## Mg substituting for Hf near the a-HfO2/a-InGaZn4O7 interface, 0.7 Å deep into the amorphous HfO2 from interface 1, 5-fold coordinated by O, Fermi level at a-InGaZn4O7 VBM, hcp Mg and hcp Hf as references
r2SCAN results
remark: one site in one model; not checked against measurements
E_f (q = +1): 5.43 eV
E_f (q = 0): 5.87 eV
E_f (q = -1): 6.64 eV

## H_i near the SiO2/Si(001) interface in model 2, 1.1 Å within the Si at interface 1, 2 Si bonding partners in the +1 state and 1 Si in the -1 state, EF = VBM(Si), H2 molecule as reference
r2SCAN results
remark: one site in one model; includes a wider rearrangement of the stack; not checked against measurements
E_f (q = +1): 0.24 eV
E_f (q = 0): 0.80 eV